Calculated properties

| compound | symmetry | case | theory | remark | result | measured |
|---|---|---|---|---|---|---|
| orthorhombic Ga4N3Sb | Amm2, No. 38 | - | GFN1-xTB (tight binding) | without LO-TO splitting | highest zone-center phonon 435 cm⁻¹ | - |
| Cu2SnS3 | Cc | -2.4% biaxial strain in the (001) plane | DFT (r2SCAN) | - | energy relative to the unstrained cell 10.84 meV/atom; mean in-plane stress, positive in tension -3.508 GPa | - |
| tetragonal LaBiGa2O6 | P4/mmm, No. 123 | - | SevenNet-0 (machine-learned potential) | - | shear modulus (Hill average) 80.91 GPa; Young's modulus (Hill average) 210.2 GPa; elastic constant C11 271.4 GPa; elastic constant C12 127.0 GPa; elastic constant C13 123.5 GPa; elastic constant C33 275.9 GPa | - |
| orthorhombic In3GaNSb3 | Amm2, No. 38 | - | DFT-PBEsol | - | formation energy 0.1 eV per atom | - |
| orthorhombic Ti2GaAl | Pmmm, No. 47 | -2% biaxial strain in the (001) plane | PET-OMAD-S (machine-learned potential) | - | energy relative to the unstrained cell 7.406 meV/atom; mean in-plane stress, positive in tension -3.832 GPa | - |
| orthorhombic MgPb2Se2Te | Imm2, No. 44 | - | GLLB-SC | - | electron effective mass 0.22 electron masses | - |
| zinc-blende ZrC | F-43m | - | DFT-PBEsol | - | bulk modulus 154 GPa | ZrC (rock salt, Fm-3m): bulk modulus = 223.1 GPa (single crystal, from stiffness constants) |
| monoclinic SiSn | Cm, No. 8 | -1.5% biaxial strain in the (001) plane | DFT-PBEsol | - | volume 26 Å³ per atom | - |
| rhombohedral Co6Cu | R-3m, No. 166 | +2% biaxial strain in the (0001) plane, other dimensions held | CHGNet 0.3.0 (machine-learned potential) | - | energy relative to the unstrained cell 7.616 meV/atom; mean in-plane stress, positive in tension 5.805 GPa | - |
| monoclinic SnSiGe2 | Pm, No. 6 | - | DFT-PBE | - | density of states within about 0.4 eV of the Fermi level 0.062 states/eV per atom; energy relative to the Pm order with 56% unlike pairs 11.23 meV/atom | - |
| orthorhombic LiAgCu | Imma, No. 74 | - | SevenNet-0 (machine-learned potential) | - | formation energy -0.1 eV per atom | - |
| Ge3Si3N8 | C2 | -1.6% biaxial strain in the (001) plane | DFT-PBEsol | - | lattice constant a 9.219 Å; lattice constant b 6.535 Å; lattice constant c 6.555 Å; density 4.816 g/cm³; mean distance to the nearest neighbour 1.751 Å; shortest distance from N to its first shell of neighbours 1.723 Å | - |